First-principles data

Formula, System, Method, Remark, Result
"(Gd, Ta) co-doped monoclinic ZrO2 (P21/c) with 12.5% Gd and 12.5% Ta on the cation sites", "fully relaxed, single Zr24Gd4Ta4O64 SQS", HSE06, not checked against measurements; 4f levels left out, calculated band gap (counting any defect levels) 5.0 eV
layered Ruddlesden-Popper perovskite Ba2HfO4, "(001) epilayer with 0% biaxial strain, sp. gr. I4/mmm", HSE06 on r2SCAN+rVV10 geometries, not checked against measurements, calculated band gap 4.9 eV
"HfO2:Ba (Pca2₁, 3.12% cation-site substitution, 1.56% of O sites vacant for charge balance)", "(111)-oriented film at +3% epitaxial strain, biaxial, one Hf31BaO63 special quasirandom structure, uniform switching through the Pbcm phase, oxygen ions passing through the cation planes", HSE06 on r2SCAN+rVV10 geometries, -, calculated band gap (at the transition state) 5.1 eV
zinc blende Ga0.75Sc0.25N with Lu on 12.5% of the cation sites, "stress-free, one quasi-random Ga30Sc12Lu6N48 cell", r2SCAN+rVV10, the same calculation in HSE06 missed its lab check, calculated band gap (counting any defect levels) 2.7 eV
"polar orthorhombic (Pca21) HfO2 with Al on 6.25% of the cation sites and compensating vacancies on 1.56% of the O sites, with the dopants filling adjacent cation planes in turn, normal to the polar phase's c axis", "stress-free, Hf30Al2O63 cell, uniform polarization reversal with oxygen crossing the cation planes, through Pbcm", HSE06 on r2SCAN+rVV10 geometries, -, calculated band gap (at the transition state) 5.5 eV
wurtzite GaN with Zn on 4.17% of the cation sites and O on 4.17% of the anion sites, "stress-free, one quasi-random Ga46Zn2N46O2 cell", LDA, the same calculation in HSE06 missed its lab check, calculated band gap (counting any defect levels) 2.0 eV
wurtzite Al0.67Sc0.33N doped with 16.7% In on the cation sites, "0 GPa, one Al24Sc16In8N48 quasirandom supercell, lowest of the unconstrained ferroelectric switching paths found, 48 formula units", HSE06 on r2SCAN+rVV10 geometries, -, calculated band gap (at the transition state) 3.4 eV
"ZrO2:Ga (Pca2₁, 6.25% cation-site substitution, 1.56% of O sites vacant for charge balance)", "(001) film, in-plane biaxial strain -2%, a single quasi-random Zr30Ga2O63 configuration", HSE06 on r2SCAN+rVV10 geometries, not checked against measurements, calculated band gap (counting any defect levels) 5.2 eV
"(La, Ga) co-substituted perovskite SrTiO3 (2 La on Sr sites and 2 Ga on Ti sites per 8 formula units)", "one quasi-random cell, stress-free, space group Amm2", HSE06 on r2SCAN+rVV10 geometries, not checked against measurements; its symmetry isn't settled, calculated band gap 3.6 eV
m-HfO2 (space group P21/c) with substitutional La at 3.12% and Al at 3.12% of cation sites plus charge-compensating vacancies at 1.56% of O sites, "fully relaxed, single Hf30LaAlO63 SQS", HSE06, not checked against measurements, calculated band gap (counting any defect levels) 5.1 eV
"monolayer SnS2 on monolayer ZrS2 (parallel, AbC BcA stacking)", "stacking order: bottom → top, anions: uppercase, in-plane lattices: strained to match", HSE06 on r2SCAN+rVV10 geometries, not checked against measurements, calculated band gap 1.9 eV
"Ca/Si co-substituted AlN in the layered hexagonal phase, kept flat, with cation-site fractions of 8.33% and 8.33%, respectively", "in-plane lattice fixed to that of wurtzite (0001) at -1% biaxial strain, one Al40Ca4Si4N48 special quasirandom structure", HSE06 on r2SCAN+rVV10 geometries, this method missed its lab check, calculated band gap (counting any defect levels) 4.3 eV
wurtzite Ga0.75Sc0.25N doped with 12.5% Y on the cation sites, "fully relaxed, single Ga30Sc12Y6N48 SQS", HSE06 on r2SCAN+rVV10 geometries, this method missed its lab check, calculated band gap (counting any defect levels) 3.4 eV
Ruddlesden-Popper Sr3Ti2O7 with 1 La_Sr + 1 Na_Sr in a supercell of 2 formula units, "most favorable arrangement found, P1 symmetry, no external stress", LDA, not checked against measurements, calculated band gap 2.1 eV
P21/c HfO2 co-doped with 6.25% V on the cation sublattice and 3.12% N on the anion sublattice, "fully relaxed, single Hf30V2O62N2 SQS", HSE06, not checked against measurements, calculated band gap (counting any defect levels) 4.0 eV
"HfO2:Cd (Pca2₁, 9.38% cation-site substitution, 4.69% of O sites vacant for charge balance)", "fully relaxed, single Hf29Cd3O61 SQS", HSE06, not checked against measurements, calculated band gap (counting any defect levels) 4.5 eV
KTaO3 crystallizing in the ilmenite structure type, R-3 structure at its equilibrium lattice parameters, HSE06 on r2SCAN+rVV10 geometries, not checked against measurements; the ilmenite-type cell's phonons weren't tested, calculated band gap 6.3 eV
polar orthorhombic (Pca21) HfO2 with Be on 3.12% of the cation sites and compensating vacancies on 1.56% of the O sites, "(001) film at 0% biaxial strain, one quasi-random Hf31BeO63 cell", r2SCAN+rVV10, not checked against measurements, calculated band gap (counting any defect levels) 4.2 eV
Ruddlesden-Popper Sr3Ti2O7 with 1 La for Sr and 1 Al for Ti in 2 formula units, "lowest arrangement found, stress-free, space group Pm", PBEsol, not checked against measurements, calculated band gap 2.0 eV
"Hf0.5Zr0.5O2:La (Pca2₁, 6.25% cation-site substitution, 1.56% of O sites vacant for charge balance)", "(001) film, in-plane biaxial strain +1%, a single quasi-random Hf15Zr15La2O63 configuration", HSE06 on r2SCAN+rVV10 geometries, not checked against measurements, calculated band gap (counting any defect levels) 5.0 eV
"anatase TiO2:La (2 La replacing Ti, 1 O vacancy, 24-formula-unit cell)", "stress-free Pmm2 phase, lowest-energy configuration sampled", HSE06 on r2SCAN+rVV10 geometries, not checked against measurements; the anatase cell is partly reconstructed; its symmetry isn't settled, calculated band gap 3.3 eV
monoclinic (P21/c) Hf0.75Zr0.25O2, "stress-free, one quasi-random Hf24Zr8O64 cell", HSE06, -, calculated band gap 5.5 eV
tetragonal (P42/nmc) ZrO2 with In on 6.25% of the cation sites and compensating vacancies on 1.56% of the O sites, "clamped to the polar phase's (111) plane at -2% biaxial strain, in its own lowest orientation, one quasi-random Zr30In2O63 cell", r2SCAN+rVV10, not checked against measurements, calculated band gap (counting any defect levels) 4.2 eV
Ca-Ta co-doped wurtzite AlN with 4.17% Ca and 2.08% Ta on the cation sites, "unstressed, one Al45Ca2TaN48 SQS, uniform polarity inversion across the flat-layer hexagonal state", HSE06 on r2SCAN+rVV10 geometries, -, calculated band gap (at the transition state) 3.3 eV